First-principles data

- interstitial O near the interface of Al2O3 on Al0.25Ga0.75N(0001), 0.5 Å into the Al0.25Ga0.75N from interface 1, the Ga face, (0001), of Al0.25Ga0.75N against Al2O3, bonded to 1 Al + 3 Ga at charge +2, bonded to 1 Al + 2 Ga at charge -2: hybrid DFT (HSE06) (remark: one site in one model; shallow levels aren't counted; includes a wider rearrangement of the stack; the defect moves or rebonds away from this site; its depth differs with its charge) stable charge with the Fermi level at the VBM of Al0.25Ga0.75N 2 e, stable charge with the Fermi level at the CBM of Al0.25Ga0.75N -2 e
- Ga vacancy near the SiO$_2$ interface on both polar faces of Al$_{0.25}$Ga$_{0.75}$N, d = 1.2 Å from interface 2 into Al$_{0.25}$Ga$_{0.75}$N, (000-1) N-face of Al$_{0.25}$Ga$_{0.75}$N abutting SiO$_2$, NN: 4 N: hybrid DFT (HSE06) (remark: one site in one model; shallow levels aren't counted; the defect moves or rebonds away from this site; includes a wider rearrangement of the stack) stable charge with the Fermi level at the VBM of Al0.25Ga0.75N 4 e, stable charge with the Fermi level at the CBM of Al0.25Ga0.75N -3 e
- interfacial N dangling bond backed by two Al and one Ga, with F added, in Si$_3$N$_4$ on the polar faces of Al$_{0.25}$Ga$_{0.75}$N, d = 1.0 Å into Al$_{0.25}$Ga$_{0.75}$N, interface 2: N-polar Al$_{0.25}$Ga$_{0.75}$N(000-1)/Si$_3$N$_4$: HISS (remark: one site in one model; shallow levels aren't counted; a lower structure may be missing; the passivant doesn't stay bonded at the defect; the defect moves or rebonds away from this site; a nearby site is lower; a lower state of another sort isn't counted; its depth differs with its charge) stable charge with the Fermi level at the VBM of Al0.25Ga0.75N 0.00 e, stable charge with the Fermi level at the CBM of Al0.25Ga0.75N -2 e